Simulation summary

| formula | symmetry | system | theory | remark | result |
|---|---|---|---|---|---|
| alpha-PbO2-type germanium dioxide | - | Au incorporated on the Ge sublattice, 1 in 16 | LDA | doubtful: it includes the strain energy of another functional's geometry | energy of substitution 6.7 eV |
| Ag2Cu7 | R-3 | - | EAM (force field) | - | C44 39.63 GPa; Hill-averaged Poisson ratio 0.362; polycrystalline P-wave velocity 4.682 km/s; transverse elastic wave velocity in the polycrystal 2.180 km/s; θ_D from the mean sound velocity 309.1 K |